In the lab, unstrained In2S3 (β, I41/amd) shows a band gap of 2.1 eV (indirect). In$_{2}$S$_{3}$ (space group C2/m, monoclinic) ((001) plane strained biaxially by +1%) was studied in CAM-B3LYP+SOC, where its theoretical band gap E$_{g}$ equals 4.33 eV.

Within PBEsol, Mg$_{4}$N$_{2}$ClI (space group R-3m, rhombohedral) is found to have a B$_{0}$ of 79 GPa.